First-principles data

Calculations on ScCu$_{2}$InO$_{4}$ (P-3m1) with DFT (LDA) yield an elastic stiffness c13 of 122.2 GPa, an elastic stiffness c33 of 401.4 GPa and an elastic stiffness c44 of 18.49 GPa.
Calculations on Na3Cl2I (P-3m1) with DFT-PBE yield an elastic stiffness c13 of 13.21 GPa, an elastic stiffness c33 of 32.68 GPa, an elastic stiffness c44 of 12.73 GPa, a Poisson's ratio from the Hill-averaged bulk and shear moduli of 0.260, a polycrystalline longitudinal sound velocity of 3.589 km/s and a transverse sound velocity v$_{t}$ of the polycrystalline aggregate of 2.045 km/s.
Calculations on GaAl$_{5}$N$_{6}$ (P31m) with DFT-PBEsol yield an elastic stiffness c13 of 103.7 GPa, an elastic stiffness c33 of 368.7 GPa, an elastic stiffness c44 of 106.4 GPa, a Poisson's ratio from the Hill-averaged bulk and shear moduli of 0.255 and an estimated Vickers hardness (empirical correlation) of 17.74 GPa.
With DFT-PBE, we obtain for Li$_{3}$Cl$_{2}$Br (P3m1) an elastic stiffness c13 of 16.91 GPa, an elastic stiffness c33 of 34.72 GPa and an elastic stiffness c44 of 7.73 GPa.